{"compound": "BiMoTi2Zr4", "space_group": "Amm2, orthorhombic", "method": "PBEsol", "formation energy per atom [eV per atom]": -0.1}
{"compound": "SnCdCu2Se3Te", "space_group": "Aem2, orthorhombic", "method": "BEEF-vdW", "remark": "doubtful: it includes the strain energy of another functional's geometry", "ΔE vs. Cm order [meV/atom]": 0.749}
{"compound": "AlInP2", "space_group": "P-4m2, tetragonal", "method": "PBEsol", "remark": "without LO-TO splitting", "highest phonon wavenumber at q = 0 (without LO–TO splitting) [cm⁻¹]": 413}
{"compound": "Ni3V4", "space_group": "P6/mmm, hexagonal", "method": "MACE-MPA-0 (machine-learned potential)", "lowest zone-centre optic mode frequency (negative when imaginary) [cm⁻¹]": 100.0}